compound	space group	system	theory	remark	result
monoclinic HfO₂	-	substitutional Hg on the Hf site (Hg_Hf), μ_tot(q = -1) = 1 μB, μ_tot(q = -2) = 0 μB	HISS	such values missed their lab check	relaxation energy (charge -1, from the geometry of charge -2) 0.94 eV; Huang Rhys factor (charge -1, from the geometry of charge -2) 30; effective phonon energy (charge -1, along the -1/-2 configuration coordinate) 25 meV; relaxation energy (charge -2, from the geometry of charge -1) 1.11 eV; Huang Rhys factor (charge -2, from the geometry of charge -1) 34; effective phonon energy (charge -2, along the -1/-2 configuration coordinate) 27 meV
β-Si₃N₄	P6₃/m, No. 176	substitutional As on the Si site (As_Si), total spin moment of 1 μB in the 0 charge state and 0 μB in the -1 charge state, with a metastable structure in the -1 charge state	DFT (r2SCAN)	one charge is never the lowest (negative U); such values missed their lab check	relaxation energy (charge 0, from the geometry of charge -1) 1.33 eV; relaxation energy (charge -1, from the geometry of charge 0) 1.17 eV
Si	-	C–As defect pair (C_Si–As_Si), μ_tot(q = 0) = 1 μB, μ_tot(q = -1) = 0 μB	HISS	the pair isn't bound at some charges; such values missed their lab check	relaxation energy (charge 0, from the geometry of charge -1) 0.17 eV; Huang Rhys factor (charge 0, from the geometry of charge -1) 5.0; effective phonon energy (charge 0, along the 0/-1 configuration coordinate) 34 meV; relaxation energy (charge -1, from the geometry of charge 0) 0.17 eV; Huang Rhys factor (charge -1, from the geometry of charge 0) 4.7; effective phonon energy (charge -1, along the 0/-1 configuration coordinate) 35 meV
wurtzite GaN	P63mc	interstitial N, net spin 1 μB at charge +2 and 2 μB at charge +1	DD-r²SCAN	such values missed their lab check	relaxation energy (charge +2, from the geometry of charge +1) 0.86 eV; Huang Rhys factor (charge +2, from the geometry of charge +1) 23; effective phonon energy (charge +2, along the +2/+1 configuration coordinate) 33 meV; relaxation energy (charge +1, from the geometry of charge +2) 1.12 eV; Huang Rhys factor (charge +1, from the geometry of charge +2) 27; effective phonon energy (charge +1, along the +2/+1 configuration coordinate) 39 meV
alpha-quartz SiO2	P3221	interstitial K, net spin 0 μB at charge +1 and 1 μB at charge 0	DD-r²SCAN	one charge is never the lowest (negative U); from an extrapolated curve; such values missed their lab check	relaxation energy (charge 0, from the geometry of charge +1) 3.98 eV
4H-SiC	-	substitutional Pt on the Si site (Pt_Si), at a hexagonal (h) Si lattice site, total spin moment 1 μB in the +1 charge state and 2 μB in the 0 charge state	DD-r²SCAN	the spin is unsure; such values missed their lab check	relaxation energy (charge +1, from the geometry of charge 0) 0.29 eV; Huang Rhys factor (charge +1, from the geometry of charge 0) 4.6; effective phonon energy (charge +1, along the +1/0 configuration coordinate) 51 meV; relaxation energy (charge 0, from the geometry of charge +1) 0.30 eV; Huang Rhys factor (charge 0, from the geometry of charge +1) 4.6; effective phonon energy (charge 0, along the +1/0 configuration coordinate) 55 meV